Simulation summary

## bare Ir(111), Ir atom (bonded to 6 C, and to 3 Ir of the surface) of intact adsorbed (1,3-cyclohexadiene)(methylcyclopentadienyl)iridium, coverage 0.98 per nm²
PBEsol ΔSCF on r2SCAN+rVV10 geometries results
remark: not checked against measurements; partly dissociated, with a bond stretched by over 18%; less sure for a transition metal in a compound
core-level Ir 4f7/2 binding-energy shift (relative to Ir bonded to 9 C in gaseous Ir(MeCp)(chd), after adding the adsorbate-free surface's work function): 0.23 eV

## gaseous (1,3-cyclohexadiene)(methylcyclopentadienyl)iridium (Ir(MeCp)(chd)), Ir atom (bonded to 9 C), isolated gas-phase molecule
RPBE ΔSCF on r2SCAN+rVV10 geometries results
remark: its lab check passed, but lacked some of these elements; less sure for a transition metal in a compound
core-level Ir 4f7/2 binding-energy shift (relative to Ir bonded to 6 O in gaseous Ir(acac)3): -0.54 eV